m-zirconium oxide, Ta_Zr, total spin moment of 0 μB in the +1 charge state and 1 μB in the 0 charge state by HSE06 (remark: the host also self-traps holes; such values missed their lab check) => photoluminescence linewidth at 0 K for recombination of a valence-band hole with the defect in charge state 0 0.55 eV
otherwise H-saturated Si(110) surface, band of the Si-H stretch of SiH bonded to three Si (2 modes per cell) beside the reacting site before the step SiH3CH3(g) → SiH3* + CH3* (at two bonded surface atoms (bare Si and bare Si)), slab model with a cell area of 1.3 nm² by PBEsol (remark: not checked against measurements; rough, from few k-points) => IR band intensity per simulation cell (sum over both field directions parallel to the surface) 120 km/mol
Au diffusion in the Rh bulk by r2SCAN (remark: this method missed its lab check) => E(substitutional Au) − E(most stable Au state there) 0.00 eV, energy of the Au–vacancy pair on the Rh lattice sites above the Au ground-state configuration there 1.56 eV
wurtzite AlN in P63mc, Mg on Al's site next to S on N's site, charge +1, spin 1/2, about Cs symmetry, nucleus: S with 3 Al at 2.19 to 2.22 Å and 1 Mg at 2.35 Å, part of the defect, 3.16 Å from the atom with the most spin by HSE06 (remark: the isotropic part lacks core polarization) => isotropic hyperfine parameter a for ³³S 9.53 MHz, b(³³S) [A∥ = a + 2b] 6.23 MHz
rutile (titania), Os_Ti, charge +2, spin 1, about C2h symmetry, nucleus: Ti with 6 O at 1.90 to 2.10 Å, 3.65 Å from the atom with the most spin, mean of 2 alike by HSE06 => ∫(ρ↑ − ρ↓) dV over the atom's Voronoi cell 0.010 electrons, s-projected spin magnetization within the atom's PAW sphere 0.001 electrons, PAW-sphere p spin population of the atom 0.001 electrons, atomic d spin population ρd (PAW sphere) 0.008 electrons
zinc-blende GaAs in F-43m, B on Ga's site next to a vacancy of Ga, charge -2, spin 1/2, about Cs symmetry, nucleus: Ga with 4 As at 2.44 to 2.50 Å, 2.5 Å from the atom with the most spin, mean of 2 alike by HSE06 => ∫(ρ↑ − ρ↓) dV over the atom's Voronoi cell 0.013 electrons, s-projected spin magnetization within the atom's PAW sphere -0.003 electrons, PAW-sphere p spin population of the atom 0.002 electrons, atomic d spin population ρd (PAW sphere) 0.008 electrons
amorphous 3:1:2 indium-gallium-zinc oxide, O atom (bonded to 2 In and 2 Zn; 3.81 Å from the defect) (the higher in shift of 2 such) at an O vacancy (charge +2; the missing O was bonded to 1 In, 1 Ga and 1 Zn; nearest metals Zn at 1.8 Å, Ga at 2.0 Å, In at 2.6 Å, In at 3.3 Å and In at 3.4 Å) by r2SCAN (remark: not checked against measurements; a learned potential made the glass; the structure isn't a minimum in HSE06; without the cell's charged background, about 0.2 eV higher per unit of positive charge; with the core hole its sign may differ) => initial-state O 1s core-level shift (CLS) from the mean O binding energy in the defect-free film 0.03 eV, O 1s BE shift (initial state only, same atom, defective minus pristine) -0.11 eV
amorphous 3:2:1 indium-gallium-zinc oxide, O atom (neighbours In at 2.13 Å (which has 5 O), In at 2.29 Å (5 O), In at 2.32 Å (6 O), In at 2.33 Å (5 O); 2.4 Å from the defect) at an O vacancy (charge 0; the missing O was bonded to 3 In; nearest metals In at 1.9 Å, In at 1.9 Å, In at 2.5 Å, In at 3.0 Å and Ga at 3.4 Å), broadened by 1 eV, energy scale aligned to the experimental peak of ZnO by LAK with a full core hole on r2SCAN geometries (remark: such values missed their lab check; a learned potential made the glass) => O K-edge onset energy (σ = 0.25 Mb) 531.00 eV, center of gravity of the O K-edge absorption from 528 to 548 eV 537.97 eV, 1st peak energy in O K-XANES (of 4 peaks) 532.3 eV, photon energy of O K-edge absorption peak 2 of 4 535.2 eV, energy of the 3rd of 4 peaks in the O K-edge XAS spectrum 537.9 eV, position of the 4th of 4 absorption peaks at the O K edge 541.1 eV
4H-silicon carbide, Al_Si-O_i, 4H polytype, charge +1, Cs symmetry, atom: the defect's O, with 1 C, 1 Si and 1 Al as neighbours by r2SCAN => on-site force constant along the stiffest axis (all other atoms fixed) 47.0 eV/Å², on-site force constant along the intermediate principal axis (all other atoms fixed) 19.1 eV/Å², on-site force constant along the softest direction (all other atoms fixed) 5.15 eV/Å²
an O vacancy near the interface of Al2O3 on GaN(0001), 1.1 Å into the amorphous Al2O3 from interface 1, the Ga face, (0001), of GaN against Al2O3, total charge +2, reaction: H in the O vacancy + H on a nearby anion → the vacancy + H2 by HSE06 + transition-state theory with a kT/h prefactor (remark: one path at one site in one model; not checked against measurements) => log10 of the ZPE-corrected forward rate constant in s⁻¹ at 125 °C 6.2, log10 of the ZPE-corrected forward rate constant in s⁻¹ at 400 °C 9.2, decadic logarithm of the ZPVE-corrected rate constant of the reverse reaction in s⁻¹ at 125 °C 7.8, decadic logarithm of the ZPVE-corrected rate constant of the reverse reaction in s⁻¹ at 400 °C 10.1
the aqueous cleavage of the Ge-N bond of GeF3-NHGe(OH)3 (a cluster model of the oxidised surface of a nitride of Ge) by HF2⁻, 3 further explicit waters, etchant at 1 mol/L, associative path by r2SCAN-D4/SMD//B3LYP-D4 (remark: this method missed its lab check; the change with temperature is unreliable) => log10(k_Eyring/s⁻¹) per bond at 80 °C with 1 mol/L etchant 5.0
bare NiAl(110), ordered monolayer of the alkyne C14H26 (R-C≡CH → RCC* + ½ H2, R = dodecyl), 3.46 molecules per nm², 2 per cell by BEEF-vdW on rev-vdW-DF2 geometries (remark: not checked against measurements) => SAM formation energy per molecule vs the unfunctionalized surface and gas-phase precursor (negative if exothermic) -1.38 eV, substrate work function before coating 4.91 eV
4H polytype of SiC (P6₃mc) with sulfur substituted for 6.25% of its silicon atoms (3.0×10²¹ dopants per cm³), periodic supercell, dopant charge state q = 0, k site next to 4 C, undoped r2SCAN cell parameters, site point group Cs, SOC not included by HSE06 on r2SCAN geometries (remark: not checked against measurements) => energy shift on doping of the lowest component of the split conduction band minimum -0.269 eV, fraction of conduction-band-edge spectral weight in the lowest of the split levels 24 %, dopant-induced shift of the second-lowest CBM sublevel -0.095 eV, spectral weight of the second-lowest level of the split conduction band edge 19 %, shift ΔE of the third-lowest CBM-derived level upon doping -0.045 eV, spectral weight of the third-lowest CBM-derived level 25 %
all-amorphous HfO2-on-In3GaZn2O8 stack, O atom (bonded to 1 In at 2.02 Å and 2 Hf at 2.05 to 2.17 Å; 2.3 Å from the defect's centre; 0.3 Å into the amorphous In3GaZn2O8 from the interface) at an O vacancy (charge +2; 0.7 Å into the amorphous In3GaZn2O8 from the interface) in a stack by r2SCAN ΔSCF on HSE06 geometries (remark: atoms' shifts narrowly missed their lab check; one small model of the interface) => O 1s core-level shift with respect to the mean binding energy in the interior of a-In3GaZn2O8 without the defect 0.21 eV
ferroelectric orthorhombic hafnium dioxide, Ti_Hf-Zr_Hf, charge -2, spin 1, about C1 symmetry, nucleus: O with 1 Zr at 2.04 Å and 2 Hf at 2.10 to 2.14 Å, 3.56 Å from the atom with the most spin by r2SCAN on HSE06 geometries (remark: the electron may be partly the host's own) => ¹⁷O quadrupole coupling constant 1.28 MHz, ∫(ρ↑ − ρ↓) dV over the atom's Voronoi cell 0.014 electrons
aqueous Si–O scission in a SiF3-OSi(OH)3 cluster used to model SiO2 (H2O as the attacking species, F⁻ as the assisting anion), 3 additional explicit H₂O, etchant at 1 mol L⁻¹, associative reaction path by ωB97M-V/C-PCM//B3LYP-D4 (remark: this method missed its lab check; in ωB97M-V/SMD it lies below a neighboring minimum, so is no barrier from that side) => G_rel of the 4th TS (Si–O bond-breaking step, 25 °C, separated reactants as reference) 6.0 kJ/mol
In-Zn-O in the amorphous phase (In:Zn at. ratio 5:1), O atom (bonded to 3 In and 1 Zn; 3.33 Å from the defect) at an O vacancy (charge +2; the missing O was bonded to 3 In; nearest metals In at 2.5 Å, In at 2.6 Å, In at 2.6 Å, In at 3.4 Å and In at 3.4 Å) by r2SCAN (remark: such values missed their lab check; a learned potential made the glass) => C_Q (e²qQ/h) of ¹⁷O -2.38 MHz, electric field gradient asymmetry parameter 0.65
initial complex formed between Sc(NH2)2Br and NH3 in the gas phase before protolytic cleavage to Sc(NH2)3 and HBr, spin multiplicity 1 by PW6B95-D3(BJ)//ωB97X-D3(BJ) (remark: not checked against measurements) => enthalpy relative to the separated reactants at 298 K -112.4 kJ/mol
aqueous cleavage of the Si-H bond of SiH2(NH2)-H (a cluster model of hydrogen-rich nitride or polysilazane) by HF, 3 additional explicit H₂O, etchant at 1 mol L⁻¹, associative reaction path by ωB97M-V/SMD//B3LYP-D4 (remark: this method missed its lab check; probably overstates the barrier, as another protonated group would leave first) => ΔG‡ component at 25 °C from the electronic energy in vacuum 143.5 kJ/mol, ΔΔG‡_solv (continuum model, 25 °C) -44.6 kJ/mol, ΔZPE term of the free-energy barrier ΔG‡ at 25 °C -6.6 kJ/mol, thermal contribution to the activation enthalpy (excluding zero-point energy) at 25 °C -8.6 kJ/mol, entropic component of the activation free energy (−TΔS, 25 °C) 19.1 kJ/mol
amorphous 1:3:2 indium-gallium-zinc oxide, O atom (bonded to 1 Ga and 3 Zn; 2.91 Å from the defect) at an O vacancy holding two H (charge 0; as two H on metals; the missing O was bonded to 1 Ga and 3 Zn; nearest metals Zn at 1.7 Å, Zn at 2.0 Å, Ga at 2.3 Å, Zn at 2.9 Å and Ga at 3.2 Å) by r2SCAN (remark: not checked against measurements; a learned potential made the glass; with the core hole its sign may differ) => initial-state O 1s core-level shift (CLS) from the mean O binding energy in the defect-free film 0.62 eV, O 1s BE shift (initial state only, same atom, defective minus pristine) 0.26 eV
diamond-cubic Ge in Fd-3m, N on Ge's site next to interstitial O, at the measured lattice, charge 0, spin 1/2, about C1 symmetry, nucleus: Ge with 4 Ge at 2.44 to 2.45 Å, 2.45 Å from the atom with the most spin by HSE06 => ∫(ρ↑ − ρ↓) dV over the atom's Voronoi cell 0.046 electrons, s-projected spin magnetization within the atom's PAW sphere 0.001 electrons, PAW-sphere p spin population of the atom 0.015 electrons, atomic d spin population ρd (PAW sphere) 0.004 electrons
a free-standing (101) film of 2 cation layers cut from tetragonal (P42/nmc) Hf0.5Zr0.5O2, indexed on a 3.6 × 3.6 × 5.2 Å cell, Hf and Zr in alternate planes, with 4 H2O taken up on each face per 45 Å² cell by LDA on r2SCAN+rVV10 geometries (remark: not checked against measurements; it may have no barrier to the lower form; only metastable) => energy measured from the monoclinic (P21/c) bulk and a reservoir of free H2O at 0 K -388.6 meV per cation
silicon dangling bond back-bonded to three nitrogen atoms near the interface of Si3N4 on polar Al0.25Ga0.75N faces, 1.0 Å into the amorphous Si3N4 from interface 2, the N face, (000-1), of Al0.25Ga0.75N against Si3N4, total charge 0, reaction: Si-H + NH3 → Si-NH2 + H2 by r2SCAN+rVV10 + transition-state theory with a kT/h prefactor (remark: one path at one site in one model; not checked against measurements) => log10 of the ZPE-corrected forward rate constant in s⁻¹ at 125 °C -9.8, log10 of the ZPE-corrected forward rate constant in s⁻¹ at 400 °C -0.3, decadic logarithm of the ZPVE-corrected rate constant of the reverse reaction in s⁻¹ at 125 °C -2.0, decadic logarithm of the ZPVE-corrected rate constant of the reverse reaction in s⁻¹ at 400 °C 4.3
an O vacancy near the interface of amorphous SiO2 on β-Ga2O3(-201), 0.4 Å into the amorphous SiO2 from interface 1, total charge +2, reaction: H in the O vacancy + H on a nearby anion → the vacancy + H2 by r2SCAN (remark: one path at one site in one model; an end point may not be fully relaxed; the reactants have a lower arrangement; the products have a lower arrangement; not checked against measurements) => energy change of the reaction (products minus reactants) -0.52 eV
reaction Ir(acac)3* → Ir(CH3C(O)CC(CH3)O)(acac)2* + H* on Ir(211) precovered with 2.2 Si per nm², 1.82 nm² cell, acac: acetylacetonate by RPBE//rev-vdW-DF2 (remark: the barrier may be far too high, as the path may not begin at the reactant's lowest pose; the clean surface was searched harder than the layer) => ΔETS relative to the clean surface (gas-phase reference for both) 0.01 eV
amorphous carbon hydrogenated to 36 at.% H (model composition C96H54), reaction C-C + HBr → C-Br + H-C of one molecule with one C-C bond, cleaving one typical 1.58 Å bond, attacked C center with 2 H and 2 C ligands, leaving C with 1 H and 3 C, angles to the bond at the leaving atom 101°, 106° and 113° by r2SCAN+rVV10 (remark: barely checked against measurements; the glass is a bond-switching model; probably about 0.2 eV too low, to judge by coupled cluster on molecules; the highest of 2 saddles) => transition-state energy relative to the gas-phase molecule and pristine glass 2.45 eV, reaction barrier measured from the molecule's most stable state beside the bond 1.68 eV
amorphous SiO2 with 4.1 OH per nm², etch step (*O)2SiF2 + HF(g) + iPrOH(g) → (*O)SiF3 + *OH + CH3(CH(CH3)(OH))(g) (HF breaking the Si-O back bond, with iPrOH as the proton's relay; once the site has reacted with 1 HF), at the Si that starts bonded to F at 1.57, F at 1.58, O at 1.60 and O at 1.61 Å, whose 1.61 Å bond breaks, 1.45 nm² cell by transition-state theory on r2SCAN+rVV10 (remark: this method missed its lab check on barriers; one patch of a glass that a learned potential made; one site of one small amorphous model; the products lie above the transition state; the surface is metastable, as it has a lower form) => log base 10 of the per-second reaction rate constant of the adsorbed species at 25 °C 3.4, log base 10 of the per-second reaction rate constant of the adsorbed species at 250 °C 7.5, log base 10 of the per-second reaction rate constant of the adsorbed species at 600 °C 9.6
In-Ga-O in the amorphous phase (In:Ga at. ratio 1:2), Ga atom (bonded to 4 O; 3.56 Å from the defect) at interstitial H (charge +1; as a hydroxyl; nearest metals Ga at 2.6 Å, Ga at 2.6 Å, Ga at 2.7 Å, Ga at 3.1 Å and In at 3.3 Å) by r2SCAN (remark: such values missed their lab check; a learned potential made the glass; includes a lasting rearrangement of the glass) => ⁷¹Ga quadrupolar coupling constant C_Q -12.7 MHz, electric field gradient asymmetry parameter 0.82
orthorhombic Sb2Se3 in Pnma, Ir on Sb's site, on the 4c site with 6 Se neighbours at a mean 2.95 Å by HSE06 (remark: this charge state isn't settled) => Ir–Se nearest-neighbour bond length for charge 0 2.44 angstrom, Δr(Ir) from the lattice site, q = 0 0.17 angstrom, Ir–Se nearest-neighbour bond length for charge -2 2.44 angstrom, Δr(Ir) from the lattice site, q = -2 1.49 angstrom, Ir–Se nearest-neighbour bond length for charge -4 2.45 angstrom, Δr(Ir) from the lattice site, q = -4 0.19 angstrom
a Ga dangling bond (backed by three N) with added SH near the interface of SiO2 on the polar faces of GaN, 0.7 Å into the GaN from interface 1, the Ga face, (0001), of GaN against SiO2 by HSE06 (remark: one site in one model; shallow levels aren't counted; a lower structure may be missing; the passivant also bonds to other atoms; a nearby site is lower; a lower state of another sort isn't counted; its depth differs with its charge) => equilibrium charge state with EF = E_VBM of GaN 2 e, q(EF = E_CBM), GaN 0.00 e
the transition state of the gas-phase silylation ReCl5 + SiH4 → Re(SiH3)Cl4 + HCl, triplet path by ωB97X-D3(BJ) => interatomic distance R(Re-Cl) of the cleaving bond 2.49 angstrom, MBO(Re–Cl) for the breaking bond 0.63, interatomic distance R(H-Si) of the cleaving bond 1.86 angstrom, MBO(H–Si) for the breaking bond 0.23, Re-Si distance (forming bond) 2.66 angstrom, Mayer bond order of the incipient Re···Si bond 0.66
zirconium diboride in P6/mmm, hexagonal, interstitial Os (Os_i) diffusion by optB86b-vdW on r2SCAN geometries (remark: not checked against measurements; may not be converged with the cell's size) => highest saddle-point energy along the Os diffusion path relative to bulk Os 12.56 eV